Calculated properties

moissanite-6H (carborundum), P63mc before relaxation
functional: LDA
calculated bandgap energy: 2.0 eV
experiment: band gap 3.0 eV (6H, 300 K)